DFT results

[GGA-PBE] ZnBeS2 in P-4m2: mean clamped-ion dielectric constant = 5.592, direction-averaged n(0) = 2.365, linear birefringence (e-ray index minus o-ray index) = 0.027